- TaPt (space group P4/mmm), (101) surface, 13.8 Å film: HSE06 mean density of states in a window of roughly ±0.2 eV centred on EF 0.483 states/eV per atom
- MgCaBa (space group I4mm, no. 107), Ag dopant on a Mg site (Ag_Mg), site fraction 1/9: AM05 (remark: doubtful: it includes the strain energy of another functional's geometry) substitutional energy -0.23 eV
- Ni7Ge2Si(100) slab (space group I4/mmm, no. 139), 7.2 Å thick layer: HISS (remark: doubtful: it includes the strain energy of another functional's geometry) surface energy 1.68 J m⁻²
- ZnRh4Zr2Sc (space group R-3m, no. 166), Li dopant on a Zn site (Li_Zn), site fraction 1/4: PBEsol mean density of states in a window of roughly ±0.4 eV centred on EF 0.552 states/eV per atom
- Bi2Ti (space group Fddd, no. 70): PET-MAD-S 1.6 (machine-learned potential) average volume per atom 24.7 Å³/atom
- In4Se3S, sheet: vdW-DF-C09 (remark: doubtful) ionization potential 6.19 eV
- YMnGeO5 (space group P-1), Sb substituting for Ge, 1 in 4: DD-r²SCANH calculated widest DOS gap near the Fermi level EF 3.128 eV, calculated ε(lowest unoccupied) − ε(highest occupied) 3.128 eV, total magnetic moment per cell 1 μB, largest single-site spin moment (m_max) 4.349 μB
- V3CrSe8 (space group R-3m), sheet, 1 layer: r²SCAN+rVV10 formation energy -0.71 eV per atom